formula & space group & functional & result \\
\hline
Sr2CaReO6 & P21/c & DFT-r2SCAN & N(E$_F$) including spin-orbit coupling 0.15 per eV per atom \\
Pr$_2$Br$_5$ & P2$_1$/m & r2SCAN+rVV10 & total magnetization excluding 4f moments 0.00 μB per formula unit \\